Crystal & Symmetry & Theory & Remark & Result \\
\hline
MoSi₂ (001) on Mg₃P₂ (100), coincidence cell 2 & - & r²SCAN+rVV10 & - & shortest interatomic distance across the interface 2.16 Å; interfacial dipole energy 1.63 eV \\
InₓGa₁₋ₓAs (x = 0.25)–In₀.₃₇₅Al₀.₅Ga₀.₁₂₅As heterointerface on a (001) In₀.₂₅Al₀.₇₅As substrate & - & HSE06 + SOC & - & CBO (In₀.₃₇₅Al₀.₅Ga₀.₁₂₅As relative to In₀.₂₅Ga₀.₇₅As) 0.421 eV; VBO (In₀.₂₅Ga₀.₇₅As relative to In₀.₃₇₅Al₀.₅Ga₀.₁₂₅As) 0.245 eV; computed energy gap of In₀.₂₅Ga₀.₇₅As 0.860 eV; computed energy gap of In₀.₃₇₅Al₀.₅Ga₀.₁₂₅As 1.53 eV \\
RuAl (110) in contact with tungsten carbide-structured MoC (10−10) & - & r²SCAN+rVV10 & - & interfacial work of separation 4.84 J/m2; work of adhesion (limited to the metal's work of cohesion) 4.84 J/m2; contact angle (CA) 37.8 degrees; metal–substrate distance 1.69 Å \\
InₓGa₁₋ₓAs (x = 0.6875)–AlAs₁₋ₓSbₓ (x = 0.75) heterointerface on a (110) InAs substrate & - & HSE06 + SOC & - & CBO (AlAs₀.₂₅Sb₀.₇₅ relative to In₀.₆₈₇₅Ga₀.₃₁₂₅As) 1.37 eV; VBO (In₀.₆₈₇₅Ga₀.₃₁₂₅As relative to AlAs₀.₂₅Sb₀.₇₅) -0.0290 eV; computed energy gap of In₀.₆₈₇₅Ga₀.₃₁₂₅As 0.137 eV; computed energy gap of AlAs₀.₂₅Sb₀.₇₅ 1.47 eV \\
K₂MgH₄ (001)/HgCdTe₂ (001) [zincblende (100)] junction & - & r²SCAN+rVV10 with HSE06 band edges & - & VBO (K₂MgH₄ relative to HgCdTe₂) -0.726 eV; CBO (K₂MgH₄ relative to HgCdTe₂) 3.44 eV \\
BaMgF₄ (010) on Ge (100), coincidence cell 2 & - & r²SCAN+rVV10 & - & interfacial work of separation 0.388 J/m2; shortest interatomic distance across the interface 2.35 Å; interfacial dipole energy -1.09 eV \\
Sn (110) on BaH₂ (100) & - & r²SCAN+rVV10 & this method failed a lab check: work of separation & interfacial work of separation 0.783 J/m2 \\
SiO₂ (101) (P4₁2₁2) on hexagonal CdSe (10-10), coincidence cell 2 & - & r²SCAN+rVV10 & - & interfacial work of separation 1.03 J/m2; shortest interatomic distance across the interface 1.83 Å; interfacial dipole energy 1.28 eV \\
NiGe (101) on TeO₂ (110) & - & r²SCAN+rVV10 & this method failed a lab check: work of separation & interfacial work of separation 1.30 J/m2 \\
La₂O₂Te (101) on MgCl₂ (0001) & - & r²SCAN+rVV10 & - & interfacial work of separation 0.256 J/m2; shortest interatomic distance across the interface 3.27 Å; interfacial dipole energy 0.0606 eV \\
BiOI/MoSeS van der Waals heterostructure & - & r²SCAN+rVV10 with HSE06 band edges & this method failed a lab check: barrier for holes & VBO (MoSeS relative to BiOI) 0.590 eV \\
tetragonal Hf₈N₅ & P-4m2 & r2SCAN meta-GGA & - & cell volume per atom 14 Å³ per atom \\
Ag (110) on Ca₃AsN (100) & - & r²SCAN+rVV10 & this method failed a lab check: work of separation & interfacial work of separation 1.37 J/m2 \\
AlAs0.9375Sb0.0625/Al0.125Ga0.875As on Al0.3125Ga0.6875As(001) & - & HSE06 + SOC & - & CBO (Al₀.₁₂₅Ga₀.₈₇₅As relative to AlAs₀.₉₃₇₅Sb₀.₀₆₂₅) -0.00457 eV; VBO (AlAs₀.₉₃₇₅Sb₀.₀₆₂₅ relative to Al₀.₁₂₅Ga₀.₈₇₅As) -0.349 eV; computed energy gap of AlAs₀.₉₃₇₅Sb₀.₀₆₂₅ 1.79 eV; computed energy gap of Al₀.₁₂₅Ga₀.₈₇₅As 1.43 eV \\
Pm-3m FeNi3(110) on Fm-3m HfO2(110) & - & r²SCAN+rVV10 with HSE06 band edges & this method failed a lab check: a barrier's change between two metals on one substrate & n-SBH 2.11 eV; p-SBH 3.32 eV \\
BaO (100)/cubic GeTe (100) junction & - & r²SCAN+rVV10 with HSE06 band edges & - & VBO (BaO relative to GeTe) -1.95 eV; CBO (BaO relative to GeTe) 0.998 eV \\
orthorhombic Ba₃O & Cmme & r2SCAN meta-GGA & the crystal is unstable & energy liberated by reaction with solid Al 1.07 eV per Al atom \\
SrAgP (10-10)/BP (110) junction & - & r²SCAN+rVV10 with HSE06 band edges & - & VBO (SrAgP relative to BP) 1.29 eV; CBO (SrAgP relative to BP) 0.281 eV \\
YOBr on In2Se3-down & - & HSE06 with r²SCAN's spin-orbit shift & - & computed energy gap of In₂Se₃-down 1.50 eV; computed energy gap of YOBr 5.89 eV \\
Nb (110) on GaAs (110) & - & r²SCAN+rVV10 & this method failed a lab check: work of separation & interfacial work of separation 2.59 J/m2 \\
Ti (0001) on TiC (100), coincidence cell 2 & - & r²SCAN+rVV10 & - & interfacial work of separation 4.08 J/m2; shortest interatomic distance across the interface 2.12 Å; junction contact potential -0.00370 eV \\
BaAl₂O₄ (0001) with a Ta₄AlC₃ (0001) overlayer & - & r²SCAN+rVV10 with HSE06 band edges & this method failed a lab check: a barrier's change between two metals on one substrate & n-SBH 1.19 eV; p-SBH 4.44 eV \\
(103)-oriented tetragonal Ba₂Zn₃As₂O₂ surface & I4/mmm & r2SCAN meta-GGA & - & E_surf 0.7 J/m2 \\
film of Ti on SiO₂ & - & r2SCAN meta-GGA & a learned potential made the glass & effective metal work function 3.74 eV; Φ_m of the separated electrode 3.54 eV; unrelaxed work of adhesion 3.26 J/m2 \\
Y₆WO₁₂ (10-11) with a PdCoO₂ (0001) overlayer & - & r²SCAN+rVV10 with HSE06 band edges & this method failed a lab check: a barrier's change between two metals on one substrate & n-SBH 0.850 eV; p-SBH 3.57 eV \\
Pm-3m Sr3BiN(100) on P21/m ZrS3(001), fit 2 & - & r²SCAN+rVV10 & - & interfacial work of separation 0.733 J/m2; shortest interatomic distance across the interface 3.05 Å; interfacial dipole energy -2.61 eV \\
TiAl (101) in contact with rhombohedral perovskite-structured LaAlO₃ (11−20) & - & r²SCAN+rVV10 & - & metal–substrate distance 1.40 Å \\
CdTe (110) with a Tl (0001) overlayer, coincidence cell 3 & - & r²SCAN+rVV10 with HSE06 band edges & this method failed a lab check: a barrier's change between two metals on one substrate & n-SBH 0.372 eV; p-SBH 0.920 eV \\
Pm-3m RbCaF3(100) on P42/mnm NiF2(100), fit 3 & - & r²SCAN+rVV10 & - & interfacial work of separation 0.781 J/m2; shortest interatomic distance across the interface 2.03 Å; interfacial dipole energy -2.95 eV \\
Nb₅N₆ (0001) on Ti₃AlC₂ (0001) & - & r²SCAN+rVV10 & - & interfacial work of separation 2.22 J/m2; shortest interatomic distance across the interface 3.10 Å; junction contact potential -1.36 eV \\
CF on WSSe & - & r²SCAN+rVV10 & - & interface binding energy 15.6 meV/Å^2; d_int 3.14 Å \\
P-3m1 MgI2(0001) on Fm-3m PbS(111) & - & r²SCAN+rVV10 & - & interfacial work of separation 0.194 J/m2; shortest interatomic distance across the interface 3.90 Å; interfacial dipole energy -0.234 eV \\